Simulation summary

r²SCAN predicts that cubic Ta₆NbAl [Pm3̄] has a magnetic moment of 0.00 Bohr magnetons per atom.

r²SCAN gives orthorhombic Na₂PdSe₂ [Cmcm] a heat of formation of -0.94 eV per atom.